Calculated properties

- monoclinic HfO2 (P21/c), Mn on Hf's site, net spin 5 μB at charge +2 and 4 μB at charge +1: HISS (remark: the spin is unsure; the host itself traps this carrier about as well; this method missed its lab check) transition level above valence band (+2/+1) 0.81 eV, transition level below conduction band (+2/+1) 5.76 eV
- β-Si3N4, point defect Li_Si: DD-RSH-CAM (remark: the carriers may be the host's own; a charge may not be stable) transition level above valence band (+3/0) 0.85 eV, transition level below conduction band (+3/0) 6.03 eV
- 4H-SiC, point defect W_C, substitutional site 2b, coordination number 4 with Si ligands, mean bond length at the site 1.88 Å: G₀W₀@r²SCAN + r²SCAN relaxation energies (remark: spin-orbit coupling matters here, and is left out; less sure for a partly filled d or f shell; the host's gap may be too narrow; not converged with the cell's size; not checked against measurements) transition level above valence band (+2/+1) 1.34 eV, transition level above valence band (+1/0) 1.90 eV, transition level above valence band (0/-1) 3.16 eV; vs experiment: SiC (4H, P63mc): defect level below the conduction band = 1.45 eV (for W, deep donor (+/0), approximate optical photoionization threshold, photo-induced absorption threshold)
- zinc-blende Ge0.5Si0.5 (F-43m, no. 216), point defect W_Ge: r²SCAN with HSE06 band edges (remark: spin-orbit coupling matters here, and is left out; less sure for a partly filled d or f shell) transition level above valence band (0/-1) 0.78 eV, transition level below conduction band (0/-1) 0.31 eV
- monoclinic ZrO2, point defect S_O, O site surrounded by 3 Zr atoms averaging 2.09 Å away, m_tot(q = +6) = 0 μB, m_tot(q = +5) = 1 μB, q = +5 not in its ground-state configuration: r²SCAN (remark: it has rearranged away from the named sites; one charge is never the lowest (negative U); an unsure charge correction; this method missed its lab check) transition level above valence band (+6/+5) 3.26 eV, transition level below conduction band (+6/+5) 0.89 eV